{"formula": "lanthanum yttrium oxide (LaYO₃)", "sg": "P3m1, no. 156", "case": "(11-20) face, 3.8 Å thick", "xc": "LDA", "surface energy σ [J/m2]": 1.23}
{"formula": "GaInNSb", "sg": "P3m1, no. 156", "case": "(11-20) face, 7.7 Å thick", "xc": "PBE", "remark": "doubtful: it includes the strain energy of another functional's geometry", "surface energy σ [J/m2]": 0.15}
{"formula": "AuCu3-type LaPd₃", "case": "(111) face, 4.8 Å thick", "xc": "PET-OMat-S (machine-learned potential)", "surface energy σ [J/m2]": 0.93}
{"formula": "antifluorite magnesium germanide", "sg": "Fm-3m, no. 225", "case": "(311) face, 13.4 Å thick", "xc": "PBEsol", "surface energy σ [J/m2]": 1.22}
{"formula": "magnesium oxide (MgO)", "sg": "P4₂/mnm, no. 136", "case": "(100) face, 5.6 Å thick", "experimental value": "MgO (Fm-3m): surface energy 1.15 J/m² ((100) face, 293 K, effective fracture surface energy, may include plastic work, cleavage)", "xc": "rigid-ion Morse (force field)", "surface energy σ [J/m2]": 0.91}
{"formula": "GaRu₃", "sg": "P6₃/mmc, no. 194", "case": "(0001) face, 10.8 Å thick", "xc": "optB88-vdW", "remark": "doubtful: it includes the strain energy of another functional's geometry", "surface energy σ [J/m2]": 1.71}
{"formula": "In2GaAl2Sb5", "sg": "Imm2", "case": "(100) surface, 9.1 Å film", "xc": "PET-OMat-S (machine-learned potential)", "surface energy σ [J/m2]": 0.43}
{"formula": "Cu₂HfSc", "sg": "P4/mmm, no. 123", "case": "(110) face, 9.0 Å thick", "xc": "r²SCAN", "surface energy σ [J/m2]": 1.58}
{"formula": "copper indium oxide (CuInO₂)", "sg": "P3m1, no. 156", "case": "(11-20) face, 3.4 Å thick", "xc": "PBEsol", "surface energy σ [J/m2]": 0.55}
{"formula": "Co2Pd", "sg": "Immm", "case": "(100) surface, 3.9 Å film", "xc": "SevenNet-0 (machine-learned potential)", "surface energy σ [J/m2]": 2.19}
{"formula": "beta-silicon nitride", "case": "(0001) face, 4.4 Å thick", "experimental value": "Si3N4 (phase not stated): mean surface energy 1.8 J/m² (clean powder)", "xc": "PBEsol", "surface energy σ [J/m2]": 3.03}
{"formula": "wurtzite indium nitride", "case": "(11-20) face, 5.3 Å thick", "xc": "PBE", "surface energy σ [J/m2]": 1.29}
{"formula": "CuPt-ordered GaInSb₂", "sg": "R3m, no. 160", "case": "(11-20) face, 9.1 Å thick", "xc": "AM05", "remark": "doubtful: it includes the strain energy of another functional's geometry", "surface energy σ [J/m2]": 0.41}
{"formula": "rhombohedral bismuth", "sg": "R-3m, no. 166", "case": "(11-20) face, 13.6 Å thick", "experimental value": "Bi (phase not stated): mean surface energy 0.5 J/m² (513 K)", "xc": "optB86b-vdW", "remark": "doubtful: it includes the strain energy of another functional's geometry", "surface energy σ [J/m2]": 0.58}
{"formula": "C₄MoZr₃", "sg": "C2/m, no. 12", "case": "(010) face, 4.9 Å thick", "xc": "r2SCAN+rVV10", "remark": "doubtful: it includes the strain energy of another functional's geometry", "surface energy σ [J/m2]": 3.40}
{"formula": "body-centered cubic gold", "case": "(110) face, 4.6 Å thick", "experimental value": "Au (Fm-3m): mean surface energy 1.41 J/m² (at melting point, in vacuum, zero creep)", "xc": "PBEsol", "surface energy σ [J/m2]": 1.06}
{"formula": "CuMgO₃Zn", "sg": "P3m1, no. 156", "case": "(11-20) face, 9.6 Å thick", "xc": "PBEsol", "surface energy σ [J/m2]": 1.04}
{"formula": "alpha-iron", "case": "(110) face, 5.9 Å thick", "experimental value": "Fe (Im-3m): mean surface energy 2.1 J/m² (generally measured just below the melting point)", "xc": "LDA", "remark": "doubtful: it includes the strain energy of another functional's geometry", "surface energy σ [J/m2]": 3.42}
{"formula": "Al2NP", "sg": "P3m1", "case": "(11-20) surface, 5.2 Å film", "xc": "PBEsol", "surface energy σ [J/m2]": 0.81}
{"formula": "AlGaP₂", "sg": "R3m, no. 160", "case": "(11-20) face, 7.8 Å thick", "xc": "PBE", "surface energy σ [J/m2]": 0.82}
{"formula": "F₆FeLiRb₂", "sg": "P-3m1, no. 164", "case": "(11-20) face, 9.1 Å thick", "xc": "MACE-MPA-0+D3(BJ) (machine-learned potential)", "surface energy σ [J/m2]": 0.48}
{"formula": "zinc blende indium antimonide", "case": "(110) face, 11.7 Å thick", "xc": "PBE+D3", "remark": "doubtful: it includes the strain energy of another functional's geometry", "surface energy σ [J/m2]": 0.51}
{"formula": "CoFe₂Ni₂", "sg": "I4/mmm, no. 139", "case": "(110) face, 3.5 Å thick", "xc": "EAM (force field)", "surface energy σ [J/m2]": 1.82}
{"formula": "C₂GeSi₃", "sg": "I-4m2, no. 119", "case": "(100) face, 4.9 Å thick", "xc": "PBEsol", "surface energy σ [J/m2]": 1.53}